We ran HSE06 on substitutional Ca on the Hf site neighboring a Cu interstitial defect in baddeleyite-type HfO2 (charge +2, spin 1/2, about C1 symmetry, nucleus: O with 2 Hf at 2.07 to 2.10 Å, 1 O at 2.30 Å and 1 Ca at 2.37 Å, with the most spin) and found that its isotropic hyperfine interaction with the oxygen-17 nucleus is -58.9 MHz, its ¹⁷O dipolar hyperfine coupling T (A∥ = a_iso + 2T) is -85.3 MHz, its quadrupolar coupling constant χ of oxygen-17 is -9.41 MHz, its η_Q is 0.40, its site spin magnetisation (Voronoi-cell integration) is 0.541 electrons and its local s-channel spin population (PAW-sphere projection) is 0.011 electrons.